Computed values

Calculations on the reaction Al-N + HCl → Al-Cl + H-N of one molecule with one Al-N bond in non-crystalline AlN (at one 1.85 Å bond picked for a low transition state, with the attacked Al bonded to 4 N, and the leaving N to 4 Al at angles of 88°, 92° and 113° to the bond, in the product) with r2SCAN+rVV10 (remark: a learned potential made the glass; other bonds change too; the molecule falls apart with no barrier; the attacked bond doesn't fully break) yield a separation between the Al under attack and the departing N of 1.89 Å, a d(Al–Cl) between the attacked atom and the Cl from the molecule of 2.46 Å, a distance between the attacking molecule's chlorine and the transferring hydrogen of 3.63 Å and a distance between the leaving N and the transferred H of 1.03 Å.